Simulation summary

compound; space group; theory; remark; E_mix (ref. Cd3S2Te and Cd3S2Se, both C2/m) [meV/atom]
Cd6S4TeSe; Cm; LAK; doubtful: it includes the strain energy of another functional's geometry; 6.492